compound; symmetry; method; Hg-site μ_spin magnitude (incl. SOC) [μB]; total spin moment M_spin with spin–orbit coupling (SOC) [μB per formula unit]
Rb3LiHg2F9; P-3m1; r2SCAN; 0.17; 0.97